Computed values

1. W2Os5B4 (space group R-3m, no. 166): PBE net spin moment 0.00 μB per atom
2. Lu2VMoO7 (space group Imma): r2SCAN+U (remark: the magnetic order is undecided) net spin moment 0.27 μB per atom
3. monoclinic BiMnO3 (space group C2/c, no. 15): HSE06 net spin moment 0.00 μB per atom [measured: saturation moment per atom 0.72 μB (monoclinic perovskite)]
4. ScPt4Al (space group I4/mmm, no. 139): r2SCAN net spin moment 0.00 μB per atom
5. TiVF6 (space group Fm-3m, no. 225): HSE06 net spin moment 0.00 μB per atom
6. Li4EuSb2 (space group R-3m, no. 166): r2SCAN+rVV10 (remark: the magnetic order is undecided) net spin moment 1.00 μB per atom
7. tetragonal Mn3Ge: r2SCAN net spin moment 0.29 μB per atom [measured: saturation moment per atom 0.23 μB (D0_22, 298 K, composition Mn3.4Ge)]
8. NbAl (space group Fd-3m, no. 227): PBE net spin moment 0.00 μB per atom
9. La4CuCd3 (space group P4/mmm): r2SCAN net spin moment 0.10 μB per atom
10. VFe2As (space group I4/mmm, no. 139): PBE net spin moment 0.00 μB per atom
11. antifluorite K2Se: r2SCAN+rVV10 net spin moment 0.00 μB per atom
12. NaCuNiF6 (space group R-3): r2SCAN+rVV10 net spin moment 0.00 μB per atom
13. CdAl2SeS3 (space group P2_1, no. 4): r2SCAN net spin moment 0.00 μB per atom
14. BaNdCuS3 (space group Cmcm, no. 63): PBE (remark: 4f moments left out) net spin moment 0.00 μB per atom
15. Lu3Ru9Ge2B4 (space group P6/mmm, no. 191): r2SCAN net spin moment 0.00 μB per atom
16. PbEuZr2O6 (space group Imm2, no. 44): r2SCAN net spin moment 0.70 μB per atom